DFT results

formula  space group  method  result
CuCr2S4  Pnma  r²SCAN  worst-axis ρ0λ 76.7 ×10⁻¹⁶ Ω m²; spin polarisation of the current 87 %
Nb4InSnC2  P-6m2, #187  r²SCAN  dip position in the reflection spectrum 680 nm; reflectivity at the dip 45 %